Na2Se3 (Pnma, orthorhombic), Sb_{Se} defect, 4c site (0.38, 0.25, 0.2), most favorable growth conditions for this defect by r2SCAN with HSE06 band edges → formation energy with Fermi level in mid gap 1.24 eV